DFT results

Q: What does DFT (LDA) give for tetragonal Hg4MgSeTe4 (I-4) (+0.75% uniaxial strain along [110])?
A: The volume is 33 Å³ per atom.